Simulation summary

Formula, Symmetry, System, Theory, Result
Mn3Zn11, "Immm, #71", -, r²SCAN, formation enthalpy -0.03 eV/atom
Fe2Ni5Al, "I4/mmm, #139", -, r²SCAN, mass per unit volume 8.09 g/cm³; energy above the convex hull of competing phases 23 meV/atom; energy of cohesion 4.76 eV/atom; electronic density of states at the Fermi level N(E_F) 0.60 per eV per atom
ZrOS, "P213, #198", start: HSE06, G₀W₀@HSE06, lowest direct QP gap from one-shot GW starting from HSE06 4.75 eV; E_g^dir − E_g (HSE06+G0W0) 0.70 eV
Ca3TeO6, "R-3, #148", (01-12) surface plane, r²SCAN, VBM depth below vacuum 4.81 eV